Simulation summary

Formula; Symmetry; System; Functional; Remark; Result
tetragonal ZrHfSi₂O₈; I-4, tetragonal; Ga_{Si} center (site 1 of 2), 1 in 4; DFT (PBE); doubtful; net magnetic moment of the simulation cell (spin only) 0.999 μB
cubic WS₃; Pm-3m, cubic; substitutional vanadium on the W site, 1 in 8; LDA+U; doubtful; "net magnetic moment of the simulation cell (spin only) 0.291 μB; largest local spin magnetic moment μ_spin 0.013 μB"
w-BN; -; Hg_{B} center, 1 in 18; PW91; -; "net magnetic moment of the simulation cell (spin only) 0.999 μB; largest local spin magnetic moment μ_spin 0.159 μB"
cubic ZrCoF₆; -; Ta_{Zr} center, 1 in 4; hybrid DFT (HSE06); -; "net magnetic moment of the simulation cell (spin only) 11 μB; largest local spin magnetic moment μ_spin 2.628 μB"